Q: What does HSE06 give for a nearest-neighbor Zn_Si–Zn_Si pair in c-Si (charge 0, spin 1, about D3d symmetry, nucleus: Si with 4 Si at 2.36 Å, 3.83 Å from the atom with the most spin, mean of 6 alike) (remark: the ground state is unsure; probably depends on the cell's size; the isotropic part lacks core polarization)?
A: The ²⁹Si HFC Axx (principal value of smallest magnitude) is -0.56 MHz, the intermediate-magnitude principal value of the ²⁹Si hyperfine tensor is -0.70 MHz and the ²⁹Si HF tensor principal value Aii (largest in magnitude) is -4.15 MHz.

Q: What does HSE06 give for B on C's site next to B on C's site in 4H-SiC in P63mc (4H polytype, charge -1, spin 1/2, on the quasi-cubic site of C and the quasi-cubic site of C, about Cs symmetry, nucleus: Si with 2 C at 1.87 to 1.88 Å and 2 B at 1.96 Å, 1.96 Å from the atom with the most spin) (remark: the isotropic part lacks core polarization)?
A: The ²⁹Si HFC Axx (principal value of smallest magnitude) is -21.9 MHz, the intermediate-magnitude principal value of the ²⁹Si hyperfine tensor is 53.5 MHz and the ²⁹Si HF tensor principal value Aii (largest in magnitude) is 56.2 MHz.